Q: What does DFT (r2SCAN) give for La2Ni2GeSi [P4mm]?
A: The 450 nm reflectance is 43 %, the 550 nm reflectance is 48 %, the 633 nm reflectance is 50 % and the 650 nm reflectance is 52 %.